DFT results

| formula | space group | system | experimental value | theory | bulk modulus [GPa] |
|---|---|---|---|---|---|
| Ru2NbIn | Fm-3m | - | - | r²SCAN | 230 |
| Mg2Pt2Pb | P4/mbm | - | - | r²SCAN | 101 |
| LuScOs2 | Fm-3m | - | - | r²SCAN | 167 |
| Ba2ZnBr4F2 | P-4m2 | - | - | r²SCAN | 23 |
| GdTa2B6 | P6_3/mmc | - | - | r²SCAN | 237 |
| TlPrHg2Te4 | P-3m1 | - | - | r²SCAN+rVV10 | 37 |
| TiNb2B4 | Immm | - | - | GGA-PBE | 261 |
| LaSnSi | Cmcm | - | - | r²SCAN | 65 |
| FeCoRhZn | F-43m | - | - | r²SCAN | 194 |
| Li6CaPb2 | P-3m1 | - | - | r²SCAN | 27 |
| BiAlO3 | R-3 | - | - | r²SCAN+rVV10 | 51 |
| ZnCrF6 | R-3 | - | - | r²SCAN | 32 |
| RhPdCd2 | Fm-3m | - | - | r²SCAN | 142 |
| K2Te | Fm-3m | - | - | r²SCAN+rVV10 | 15 |
| Gd2ScH3S3 | P-6m2 | - | - | r²SCAN | 97 |
| Re3Ni4Ir | P-6m2 | - | - | r²SCAN | 301 |
| Gd3Ni2 | R-3 | - | - | r²SCAN | 60 |
| Ta4NiB4H | Immm | - | - | r²SCAN | 286 |
| Na2GeS3 | Cmc2_1 | - | - | r²SCAN+rVV10 | 31 |
| NaTl2RhF6 | Fm-3m | - | - | r²SCAN | 52 |
| B2 LaMg | Pm-3m | no spin | - | r²SCAN | 35 |
| Rb2Hg(SeO3)2 | R-3m | - | - | r²SCAN | 46 |
| SbO2 | Pna21 | - | bulk modulus = 143 GPa (α) | r²SCAN+rVV10 | 112 |
| TiHgB | P6_3/mmc | - | - | r²SCAN | 132 |